DFT results

Crystal, Functional, Remark, Result
one adsorbed tantalum atom at a step with a triangular microfacet (B type) on the (111) surface of platinum, DFT (PBEsol), "the adatom is metastable, as it's lower once it enters or rearranges the surface", minimum Pt distance at the step's foot 2.48 Å; adatom Bader charge at the step's foot 1.49 e; magnitude of the Hirshfeld spin moment at the step's foot 0.00 Bohr magnetons
single W adatom on 1 ML pseudomorphic Pt/Ir(111), r2SCAN+rVV10, the added element's arrangement is assumed, "nearest-neighbor Pt distance at the lowest-energy site 2.36 Å; perpendicular height over the clean surface's highest atom, in the most favorable site 1.72 Å; Bader charge in the ground-state adsorption site 0.98 e; abs(μ_spin) on the adatom (Hirshfeld, lowest site) 0.79 Bohr magnetons; energy in the hcp hollow less that in the fcc hollow -0.004 eV"
single Co adatom on a coherently strained Pt bilayer on a substrate of Ru(0001), r2SCAN+rVV10, "the adatom is metastable, as it's lower once it enters or rearranges the surface; the added element's arrangement is assumed", "nearest-neighbor Pt distance at the lowest-energy site 2.43 Å; perpendicular height over the clean surface's highest atom, in the most favorable site 1.92 Å; Bader charge in the ground-state adsorption site 0.67 e; abs(μ_spin) on the adatom (Hirshfeld, lowest site) 2.47 Bohr magnetons"